Simulation summary

Task: estimate the HSE result for a $\mathrm{B_{C}}$ center in β-SiC (3C polytype, charge +1, spin 1, about C3v symmetry, nucleus: B with 4 Si at 1.93 to 2.02 Å, part of the defect and with the most spin) (remark: the ground state is unsure; in a test radical the isotropic part was over 25% off the all-electron value).
Answer: smallest-magnitude principal value of the ¹¹B hyperfine tensor 16.5 MHz, middle ¹¹B hyperfine tensor eigenvalue (ordered by magnitude) 16.5 MHz, largest-magnitude principal value of the ¹¹B hyperfine tensor -17.4 MHz and core polarisation term of the ¹¹B isotropic HFCC -29.6 MHz